At the r2SCAN ΔSCF on r2SCAN+rVV10 geometries level, an In atom (bonded to 3 C, and to O of the surface) of intact adsorbed InMe3 on α-quartz SiO2(10-10) with 7.6 vicinal silanols per nm² (coverage 0.76 per nm²) (remark: not checked against measurements) shows a core-level In 3d5/2 binding-energy shift (relative to In bonded to 3 C in gaseous InMe3) of -0.94 eV, an initial-state part of the In 3d5/2 shift (relative to In bonded to 3 C in gaseous InMe3) of -0.19 eV and a final-state (screening) part of the In 3d5/2 shift (relative to In bonded to 3 C in gaseous InMe3) of -0.75 eV.

According to HSE06 ΔSCF on r2SCAN+rVV10 geometries, an In atom (bonded to 3 C, and to N of the surface) of intact adsorbed InMe3 on (10-10)-oriented AlN whose outermost Al atoms each carry one NH2 and whose outermost N atoms each carry one H (θ = 1.08 nm⁻²) (remark: not checked against measurements) has a core-level In 3d5/2 binding-energy shift (relative to In bonded to 3 C in gaseous InMe3) of -2.64 eV.

At the PBEsol ΔSCF on r2SCAN+rVV10 geometries level, an In atom (in CH3In; bonded to C, and to 2 Si of the surface) of reacted InMe3 (split into CH3In (on Si) and 2 × CH3 (on Si)) on clean silicon (111) surface with its 2×2 adatom–rest-atom reconstruction (θ = 0.65 nm⁻²) (remark: not checked against measurements; the real surface's full reconstruction is left out; other products may be lower) shows a core-level In 3d5/2 binding-energy shift (relative to In bonded to 3 C in gaseous InMe3) of -1.88 eV.

According to HSE06 ΔSCF on r2SCAN+rVV10 geometries, a surface In atom (bonded to 4 O, and to O of the adsorbate; 0.9 Å below the adsorbate-free surface's top heavy atom) beside adsorbed atomic O on bare (111) surface of cubic bixbyite In2O3 (θ = 0.56 nm⁻²) (remark: a bond of the surface opens) has a core-level In 3d5/2 binding-energy shift (relative to the substrate's own line) of -0.27 eV.

According to r2SCAN ΔSCF on r2SCAN+rVV10 geometries, a surface In atom (bonded to 3 As, and to I of the adsorbate; 0.3 Å below the adsorbate-free surface's top heavy atom) beside reacted SiH2I2 (split into H2ISi (on As) and I (on In)) on pristine In0.5Ga0.5As(110) (θ = 0.69 nm⁻²) (remark: its lab check passed, but had no case like this; the alloy is an ordered stand-in; other products may be lower) has a core-level In 3d5/2 binding-energy shift (relative to the substrate's own line) of 0.22 eV, an initial-state part of the In 3d5/2 shift (relative to the substrate's own line) of 0.02 eV and a final-state (screening) part of the In 3d5/2 shift (relative to the substrate's own line) of 0.20 eV.

At the r2SCAN ΔSCF on r2SCAN+rVV10 geometries level, an In atom (in C2H6In; bonded to 2 C, and to 2 P of the surface) of the adsorbed product of the step InMe3 → InMe2* + Me* on bare InP(110) (coverage 0.68 per nm²) (remark: not checked against measurements; the product may have lower forms) shows a core-level In 3d5/2 binding-energy shift (relative to In bonded to 3 C in gaseous InMe3) of -1.14 eV, an initial-state part of the In 3d5/2 shift (relative to In bonded to 3 C in gaseous InMe3) of 1.05 eV and a final-state (screening) part of the In 3d5/2 shift (relative to In bonded to 3 C in gaseous InMe3) of -2.19 eV.